Calculated properties

r2SCAN+SOC run on Ru1 W7 in C2/m, no. 12 finished: formation energy = 0.10 eV per atom
optPBE-vdW run on Ga2 Se1 Te2 in R-3m, no. 166 finished: elastic constant C33 = 32.04 GPa, elastic constant C44 = 6.13 GPa, Poisson's ratio (Hill average) = 0.375
PET-OMAD-S (machine-learned potential) run on CsBr in R3m finished: bulk modulus = 13 GPa; vs observed: CsBr (CsCl type, Pm-3m): bulk modulus 15.5 GPa
GGA-PBEsol run on Hg2 Se4 Te1 Zn3 in R3m, no. 160, +1% biaxial strain in the (0001) plane finished: volume = 26.3 Å³ per atom
mBEEF run on C1 Si1 Sn2 in P3m1, no. 156, +1% uniaxial strain along [0001] finished: density of states within about 0.2 eV of the Fermi level = 0.113 states/eV per atom, energy relative to the unstrained cell = 0.536 meV/atom, uniaxial stress, positive in tension = 1.862 GPa
GGA-PBEsol run on O8 Sb1 Sc1 V2 in P2, no. 3 finished: formation energy = -2.35 eV per atom
evGW0@r2SCAN run on RbMgAsBr5Cl in P1 finished: calculated band gap = 5.35 eV
r2SCAN+D4 run on Ba1 Br1 Cl1 H1 in Pm, no. 6, -1% biaxial strain in the (001) plane finished: energy relative to the unstrained cell = 0.766 meV/atom, mean in-plane stress, positive in tension = -0.477 GPa
DD-RSH-CAM run on Al3 As1 In1 P3 in Amm2, no. 38, at 2 GPa finished: calculated smallest direct gap = 1.783 eV
MACE-MPA-0 (machine-learned potential) run on A15 tungsten, +2.4% biaxial strain in the (110) plane, other dimensions held finished: lowest optical phonon at the zone centre (negative if imaginary) = 50.66 cm⁻¹
r²SCAN run on Fr1 Nb1 Se4 Tl2 in I-42m, no. 121 finished: mean electronic relative permittivity = 5.635, long-wavelength refractive index (mean over directions) = 2.374, birefringence (extraordinary less ordinary index) = -0.381
vdW-DF-cx run on Ba2ZnO3 in Immm finished: formation energy = -2.32 eV per atom